DFT results

InGa6As4Sb3 in P1, #1, neutral Sb antisite on the As site (Sb_As) (site 1 of 4), supercell of 28 atoms by DFT-HSE06 → calculated maximum bandgap in the neighbourhood of the Fermi energy 0.571 eV, calculated gap between the highest occupied and lowest unoccupied levels 0.571 eV
Ta3CrAl2C2 in P3m1, neutral Cr vacancy, 32-atom cell, from the pure elements by DFT-PBEsol → formation enthalpy 2.16 eV